Simulation summary

At the optPBE-vdW level, the (100) surface of Ag2AlBO4 (space group I-4) (12.0 Å film) (remark: doubtful: it includes the strain energy of another functional's geometry) shows a surface energy of 1.5 J m⁻². At the r2SCAN+SOC level, a Mg3Hf3Zr(0001) slab (space group P63/m, #176) (film thickness 7.4 Å) shows a surface energy of 1.4 J m⁻². According to r2SCAN+D3(BJ)-ATM, the (11-20) surface of Cd3HgZnS5 (space group R3m) (6.1 Å film) has a surface energy of 0.5 J m⁻². At the PET-MAD-S 1.6 (machine-learned potential) level, a CdSn4Se5(100) slab (space group I4/m, #87) (film thickness 9.3 Å) shows a surface energy of 0.3 J m⁻². At the r2SCAN+SOC level, a BaRhPtIn2(100) slab (space group P4/nmm, #129) (film thickness 4.6 Å) (remark: doubtful: it includes the strain energy of another functional's geometry) shows a surface energy of 0.8 J m⁻². At the DFT-r2SCAN level, the (010) surface of K2PdF3Br (space group Amm2) (14.8 Å film) shows a surface energy of 0.4 J m⁻². At the SevenNet-l3i5 (machine-learned potential) level, the (110) surface of HfAu5Zn4 (space group P4/mmm) (4.4 Å film) shows a surface energy of 0.8 J m⁻². At the PET-OMat-S (machine-learned potential) level, the (10-10) surface of TiMoC2 (space group R-3m) (3.5 Å film) shows a surface energy of 2.5 J m⁻². According to DFT-HSE06, a SrNi4P2(110) slab (space group Cmmm, #65) (film thickness 14.9 Å) (remark: doubtful: it includes the strain energy of another functional's geometry) has a surface energy of 1.3 J m⁻². According to DFT-PBEsol, a MnRhP(001) slab (space group Pnma, #62) (film thickness 10.5 Å) has a surface energy of 1.9 J m⁻². At the DFT-HSE06 level, a TaPd(110) slab (space group P4/mmm, #123) (film thickness 5.9 Å) (remark: doubtful: it includes the strain energy of another functional's geometry) shows a surface energy of 2.4 J m⁻². At the DFT-r2SCAN level, a Sr2GeO4(010) slab (space group Fddd, #70) (film thickness 7.8 Å) shows a surface energy of 1.1 J m⁻². According to DFT-r2SCAN, the (110) surface of NaAlF4 (space group Cmcm) (7.1 Å film) has a surface energy of 0.6 J m⁻². At the optB88-vdW level, a ScAuAg(100) slab (space group P4/nmm, #129) (film thickness 7.0 Å) (remark: doubtful: it includes the strain energy of another functional's geometry) shows a surface energy of 1.7 J m⁻². At the DFT-HSE06 level, a Hf4NbC2N3(010) slab (space group Cm, #8) (film thickness 4.5 Å) (remark: doubtful: it includes the strain energy of another functional's geometry) shows a surface energy of 1.8 J m⁻². At the DFT-r2SCAN level, an orthorhombic CaPbO3(001) slab (film thickness 5.7 Å) shows a surface energy of 1.0 J m⁻². According to HISS, a Ti2Co3Ge(10-10) slab (space group P63/mmc, #194) (film thickness 12.5 Å) (remark: doubtful: it includes the strain energy of another functional's geometry) has a surface energy of 2.7 J m⁻². At the MS-B86bl level, a Ta5Fe(101) slab (space group P4/mmm, #123) (film thickness 12.1 Å) (remark: doubtful: it includes the strain energy of another functional's geometry) shows a surface energy of 2.8 J m⁻². At the EAM (force field) level, a PtAg2Cu3(110) slab (space group Pmmm, #47) (film thickness 8.8 Å) shows a surface energy of 1.4 J m⁻². At the SevenNet-l3i5 (machine-learned potential) level, the (001) surface of Cd2CuP2O8 (space group P-1) (19.5 Å film) shows a surface energy of 0.3 J m⁻². At the PET-OMAD-S+D3(BJ) (machine-learned potential) level, the (110) surface of Al2GeSe (space group I-42d) (6.1 Å film) shows a surface energy of 0.9 J m⁻². At the N12 level, a RuWO5(110) slab (space group Pmma, #51) (film thickness 4.0 Å) (remark: doubtful: it includes the strain energy of another functional's geometry) shows a surface energy of 1.3 J m⁻². According to r2SCAN+rVV10+SOC, a Sc3Pd2In3(10-10) slab (space group P-62m, #189) (film thickness 12.8 Å) (remark: doubtful: it includes the strain energy of another functional's geometry) has a surface energy of 1.7 J m⁻². According to r2SCAN+D3(BJ), a ScRuIn(110) slab (space group I4mm, #107) (film thickness 9.5 Å) has a surface energy of 1.9 J m⁻². According to DFT (LDA), a SrNiCu2Ga4(10-10) slab (space group R-3m, #166) (film thickness 5.9 Å) (remark: doubtful: it includes the strain energy of another functional's geometry) has a surface energy of 1.3 J m⁻². According to SevenNet-l3i5 (machine-learned potential), the (100) surface of ZrNbGa (space group P4/nmm) (3.8 Å film) has a surface energy of 1.8 J m⁻². At the PET-OMat-S (machine-learned potential) level, a KLi2As(11-20) slab (space group R-3m, #166) (film thickness 11.0 Å) shows a surface energy of 0.6 J m⁻². According to DFT-r2SCAN, the (010) surface of BaSr5O6 (space group C2/m) (11.0 Å film) has a surface energy of 1.3 J m⁻². According to DFT-r2SCAN, a NbWGe2Si2(100) slab (space group C2/m, #12) (film thickness 12.2 Å) has a surface energy of 1.7 J m⁻². At the rev-vdW-DF2 level, a CuGeNO(010) slab (space group Pmc21, #26) (film thickness 20.2 Å) (remark: doubtful: it includes the strain energy of another functional's geometry) shows a surface energy of 1.4 J m⁻². According to PET-OMat-S (machine-learned potential), a CaPdAuGa2(100) slab (space group P4/nmm, #129) (film thickness 6.3 Å) has a surface energy of 0.8 J m⁻². According to MACE-MPA-0 (machine-learned potential), a MgLaIrSi2(100) slab (space group I-4m2, #119) (film thickness 8.2 Å) has a surface energy of 1.2 J m⁻².